First-principles data

When the AsO + F channel of gas-phase AsOF dissociation is calculated with PBE0-D3(BJ)//ωB97X-D3(BJ) (remark: not checked against measurements), the ΔE_diss(0 K) is 4.73 eV.

We ran B2GP-PLYP-D3(BJ)//ωB97X-D3(BJ) on the gas-phase dissociation Ti(NMe2)3 → Ti(NMe2)2 + NMe2 (remark: not checked against measurements) and found that its ΔE_diss(0 K) is 3.66 eV.

We ran ωB97M-V//ωB97X-D3(BJ) on the gas-phase dissociation hfac → CF3C(O)CHCO + CF3 (parent molecule: the neutral radical of the hexafluoroacetylacetonato ligand) (remark: not checked against measurements) and found that its ΔE_diss(0 K) is 1.00 eV.

We ran B2GP-PLYP-D3(BJ)//ωB97X-D3(BJ) on the gas-phase dissociation Zn(NEtMe) → Zn + NEtMe (remark: not checked against measurements) and found that its ΔE_diss(0 K) is 0.44 eV.